DFT results

beta-trisilicon tetranitride, complex formed by a substitutional O impurity at the N site and a substitutional P impurity at the Si site, charge +1, spin 1/2, on the N site with 3 Si at a mean 1.73 Å, about Cs symmetry, nucleus: Si with 4 N at 1.70 to 1.78 Å, 2.89 Å from the atom with the most spin, mean of 2 alike | PBEsol on HSE06 geometries (remark: this charge is never the stable one; the isotropic part lacks core polarization) | isotropic ²⁹Si hyperfine parameter A_iso 2.68 MHz | axial spin-dipolar term b of the ²⁹Si A-tensor (A∥ = a_iso + 2b) -0.46 MHz
elemental silicon, substitutional Co dopant, charge -2, spin 3/2, about Td symmetry, nucleus: Si with 4 Si at 2.35 to 2.36 Å, 5.94 Å from the atom with the most spin, mean of 12 alike | HSE06 hybrid DFT (remark: sensitive to the k-mesh; the isotropic part lacks core polarization) | isotropic ²⁹Si hyperfine parameter A_iso -5.09 MHz | axial spin-dipolar term b of the ²⁹Si A-tensor (A∥ = a_iso + 2b) -0.51 MHz
3C-carborundum (F-43m), substitutional Cl impurity at the C site, 3C polytype, charge +2, spin 1/2, about Td symmetry, nucleus: Si with 3 C at 1.82 Å and 1 Cl at 2.31 Å, with the most spin, mean of 4 alike | DD-PBE0 on HSE06 geometries (remark: the cell is far too small for this state; the isotropic part lacks core polarization) | isotropic ²⁹Si hyperfine parameter A_iso -12.9 MHz | axial spin-dipolar term b of the ²⁹Si A-tensor (A∥ = a_iso + 2b) -6.92 MHz
α-quartz SiO2 (P3221), vacancy of O next to a vacancy of O, charge -1, spin 1/2, about C2 symmetry, nucleus: Si with 3 O at 1.66 to 1.68 Å and 1 Si at 2.53 Å, 2.53 Å from the atom with the most spin, mean of 2 alike | r2SCAN on HSE06 geometries (remark: the isotropic part lacks core polarization) | isotropic ²⁹Si hyperfine parameter A_iso -512 MHz | axial spin-dipolar term b of the ²⁹Si A-tensor (A∥ = a_iso + 2b) -19.6 MHz
sinoite (disilicon dinitride oxide), missing Si atom, charge -1, spin 1/2, about C1 symmetry, nucleus: Si with 1 O at 1.63 Å and 3 N at 1.71 to 1.74 Å, 1.71 Å from the atom with the most spin, the lower in isotropic coupling's size of 2 such | PBEsol on HSE06 geometries (remark: this charge is never the stable one; the isotropic part lacks core polarization) | isotropic ²⁹Si hyperfine parameter A_iso 23.9 MHz | axial spin-dipolar term b of the ²⁹Si A-tensor (A∥ = a_iso + 2b) -1.34 MHz
zincblende SiGe (F-43m), complex formed by a substitutional P impurity at the Ge site and a missing Si atom, an ordered alloy, charge -2, spin 1/2, about Cs symmetry, nucleus: Si with 4 Ge at 2.40 to 2.42 Å, 6.32 Å from the atom with the most spin, mean of 2 alike | PBEsol on HSE06 geometries (remark: the isotropic part lacks core polarization) | isotropic ²⁹Si hyperfine parameter A_iso -10.9 MHz | axial spin-dipolar term b of the ²⁹Si A-tensor (A∥ = a_iso + 2b) -1.98 MHz